DFT results

## Ba4As2HBr (R-3m), +1.5% biaxial strain in the (0001) plane
r2SCAN meta-GGA results
lowest zone-center optical phonon frequency (negative if imaginary): 33.59 cm^-1
average electronic part of the relative permittivity: 5.840
long-wavelength refractive index n∞ averaged over polarisation directions: 2.417